First-principles data

Calculations on tetragonal Ti5Ir3 (space group P4/mmm) with DFT-r2SCAN yield a ρλ product along the least favorable axis of 39.7 ×10⁻¹⁶ Ω m².